Simulation summary

amorphous InGaZnO4 of low density (5.53 g/cm³), O atom (bonded to 3 In and 1 Zn; 2.67 Å from the defect) at an O vacancy holding two H (charge +2; as one H on metal and a hydroxyl; the missing O was bonded to 3 In and 1 Ga; nearest metals Ga at 1.9 Å, In at 2.3 Å, In at 2.4 Å, In at 2.6 Å and In at 3.5 Å); r²SCAN (remark: not checked against measurements; a learned potential made the glass; includes a lasting rearrangement of the glass; without the cell's charged background, about 0.2 eV higher per unit of positive charge; with the core hole its sign may differ); O 1s binding energy shift in the initial-state approximation, relative to the O mean in the pristine film: 0.14 eV; change in the atom's initial-state O 1s binding energy on introducing the defect: 0.17 eV